Simulation summary

Formula	Space group	Functional	Result
Ag2AuGaF6	C2/m, No. 12	SevenNet-l3i5 (machine-learned potential)	lowest optical phonon at the zone centre (negative if imaginary) 36.73 cm⁻¹
Ba2TiS3Se	Immm	r2SCAN meta-GGA	lattice constant a 4.762 Å; lattice constant b 4.965 Å; lattice constant c 15.79 Å